crystal	space group	case	functional	remark	result
amorphous InGaZnO₄ with a low mass density of 5.24 g cm⁻³	-	Ga atom (neighbours O at 1.79, 1.81 and 1.85 Å; H at 1.69 Å; nearest metal Ga at 3.02 Å; 1.69 Å from the defect) at an O vacancy holding one H (charge -1; as H on metal; the missing O was bonded to 2 Ga and 1 Zn; nearest metals Ga at 1.7 Å, Ga at 1.8 Å, Zn at 3.1 Å, Zn at 3.3 Å and In at 3.4 Å)	LAK ΔSCF on r2SCAN geometries	not checked against measurements; a learned potential made the glass; metals trap two of the electrons, and in HSE06 such forms are almost never as stable as charge +1; without the cell's charged background, about 0.2 eV higher per unit of positive charge	gallium 2p core-level binding energy minus its mean value in the film without defects -0.03 eV
amorphous In-Ga-O with In:Ga = 1:5	-	metal atom (of those within 4 Å) whose 1s level changes most at an O vacancy (charge +2)	r2SCAN ΔSCF	not checked against measurements; a learned potential made the glass; without the cell's charged background, about 0.2 eV higher per unit of positive charge; some sites include a lasting rearrangement of the glass	Ga 2p BE shift vs. the defect-free film's Ga mean (average of 6 Ga sites) 0.58 eV; Ga 2p XPS binding-energy shift from the element's average in the defect-free film (lowest of 6 sites occupied by Ga) 0.07 eV; highest Ga 2p core-level shift among 6 Ga sites, relative to the mean Ga 2p binding energy of the defect-free film 0.86 eV
amorphous Ga-Zn oxide (Ga:Zn = 5:1)	-	metal atom (of those within 4 Å) whose 1s level changes most at an O vacancy (charge +2)	HSE06 ΔSCF on r2SCAN geometries	not checked against measurements; a learned potential made the glass; without the cell's charged background, about 0.2 eV higher per unit of positive charge; some sites include a lasting rearrangement of the glass	Ga 2p BE shift vs. the defect-free film's Ga mean (average of 7 Ga sites) 0.70 eV; Ga 2p XPS binding-energy shift from the element's average in the defect-free film (lowest of 7 sites occupied by Ga) -0.20 eV; highest Ga 2p core-level shift among 7 Ga sites, relative to the mean Ga 2p binding energy of the defect-free film 1.29 eV
beta-Ga₂O₃	#12	F_{O}-C_{O}, charge +1, on the O site with 3 Ga at 1.84 to 1.94 Å, atom: Ga with 4 O at 1.93 to 2.24 Å, 1 C at 1.95 Å and 1 F at 2.26 Å, 2.0 Å from the defect	PBEsol ΔSCF on r2SCAN geometries	such values missed their lab check, which had only other elements	Ga 2p BE shift referenced to the same crystallographic site in the pristine host 0.25 eV; Ga 2p BE shift referenced to the mean over Ga sites in the pristine host 0.19 eV